titanium monosilicide [Cmcm, no. 63] was studied in GGA-PBEsol, where its DOS near E_F (about ±0.4 eV) equals 0.605 states/eV per atom.

ordered TiTa0.5Nb0.5Al6 [Pmmm, no. 47] (uniaxially strained by +2% along [100]) was studied in GGA-PBEsol, where its DOS near E_F (about ±0.4 eV) equals 0.318 states/eV per atom, its strain energy per atom equals 3.611 meV atom⁻¹ and its stress along the uniaxial loading direction (positive for tension) equals 3.694 GPa.

Within GGA-PBEsol, NbSiC2 [P3m1] (+2% uniaxial strain along [11-20]) is found to have a DOS near E_F (about ±0.4 eV) of 0.240 states/eV per atom, a strain energy per atom of 3.851 meV atom⁻¹ and a stress along the uniaxial loading direction (positive for tension) of 5.392 GPa.

Within r²SCAN, tin ditelluride [Fd-3m, no. 227] is found to have a DOS near E_F (about ±0.4 eV) of 0.565 states/eV per atom.

ordered W0.5Mo0.5Se3 [P21, no. 4] was studied in DFT-LDA, where its DOS near E_F (about ±0.4 eV) equals 0.422 states/eV per atom.

Zr5CuSn3 [P63/mcm, no. 193] (uniaxially strained by -2% along [11-20]) was studied in GGA-PBEsol, where its DOS near E_F (about ±0.4 eV) equals 0.748 states/eV per atom, its strain energy per atom equals 5.585 meV atom⁻¹ and its stress along the uniaxial loading direction (positive for tension) equals -4.185 GPa.

Within DFT-LDA, C14 ScFe2 [P63/mmc, no. 194] (spin polarization neglected) is found to have a DOS near E_F (about ±0.4 eV) of 1.510 states/eV per atom.

Nb3TaC3Si [P3m1, no. 156] (with the lattice vectors of Nb3VC3Si) was studied in DFT-LDA, where its DOS near E_F (about ±0.4 eV) equals 0.421 states/eV per atom.

W4SeTe7 [Pm] (+1.12% shear strain between [001] and [010]) was studied in DFT-LDA, where its DOS near E_F (about ±0.4 eV) equals 0.291 states/eV per atom.

Pb3Ge13 [P3m1, no. 156] was studied in SCAN, where its DOS near E_F (about ±0.4 eV) equals 0.169 states/eV per atom.

Sr4Bi3 [I-43d, no. 220] ([110]–[001] shear strain: +3.6%) was studied in GGA-PBE (remark: doubtful), where its DOS near E_F (about ±0.4 eV) equals 0.559 states/eV per atom.

W5MoN6 [Imm2, no. 44] (under biaxial strain of +4.5% in the (001) plane) was studied in rSCAN, where its DOS near E_F (about ±0.4 eV) equals 0.395 states/eV per atom.